Pt5Al3 (Cmmm)
functional: DFT-PBEsol
lowest optical phonon at the zone centre (negative if imaginary): 44.49 cm⁻¹